Compound  Space group  Theory  Remark  Energy of mixing from Cs3RbPd2Te4 and Cs3RbPd2Se4 in the C2 structure [meV/atom]
Cs3RbPd2Te2Se2  #1  r2SCAN+rVV10  doubtful: it includes the strain energy of another functional's geometry  15.10